Simulation summary

Q: What does PBEsol give for Mg$_{\mathrm{Cu}}$ in cubic Cu$_{3}$SbS$_{4}$ (P-43m) (1 out of 12)?
A: The energy of substitution is -1.72 eV.

Q: What does PBEsol give for the tetragonal Nb$_{2}$TiMoC$_{4}$(100) surface (I-4m2) (slab thickness = 6.6 Å)?
A: The density of states N(E) averaged over approximately E$_{F}$ ± 0.2 eV is 0.521 states/eV per atom.

Q: What does LDA give for Sb$_{\mathrm{Se}}$ in tetragonal Cd$_{4}$AsSe$_{2}$I (I-42m) (1 out of 8)?
A: The computed HOMO-LUMO energy gap ΔE$_{HL}$ is 0.000 eV.

Q: What does PBEsol give for Sn$_{\mathrm{Ga}}$ in tetragonal NaGaGeO$_{4}$ (I-4) (1 out of 5)?
A: The energy of substitution is 2.42 eV.

Q: What does SCAN+rVV10 give for Zr substituting for Cu in delafossite CuGaO2 (R-3m) (14.3% Zr) (remark: doubtful: the moment doesn't fit the electron count, so bands are partly filled on this k-mesh)?
A: The net spin magnetization integrated over the cell is 2.53 Bohr magnetons and the largest single-site spin moment (m$_{max}$) is 0.949 Bohr magnetons.

Q: What does HSE06 give for v$_{\mathrm{H}}^{0}$ in a sheet of LaHI$_{2}$ (simulation box of 64 atoms)?
A: The ionisation energy is 4.52 eV.

Task: estimate the PET-OMat-S (machine-learned potential) result for tetragonal ScTaGa (P4/nmm).
Answer: lowest optical-branch frequency at the BZ center (negative for an imaginary mode) 101.7 1/cm

Q: What does HSEsol give for the tetragonal ordered TiIn$_{0.8}$Al$_{0.2}$(101) surface (P4/mmm) (slab thickness = 5.8 Å)?
A: The vacuum work function is 3.50 eV.